We ran TASK on an ordinary Si-Si bond with an additional fluorine atom close to the interface between SiO2 and fully relaxed Si0.25Ge0.75(001) (at a depth of 0.7 Å in the Si0.25Ge0.75 from interface 2) (remark: one site in one model; one charge is only metastable; the passivant doesn't stay bonded at the defect; the defect moves or rebonds away from this site; the same calculation in HSE06 missed its lab check) and found that its transition level above valence band of Si0.25Ge0.75 (+1/-1) is -0.08 eV and its transition level above valence band of Si0.25Ge0.75 (0/-1) is -0.26 eV.